DFT results

Formula & Theory & Density [g/cm³] & Energy above competing phases [meV/atom] & States at Fermi level [per eV per atom] \\
\hline
η-carbide-type Zr$_4$Pd$_2$O & PBEsol & 8.31 & 4 & 1.10 \\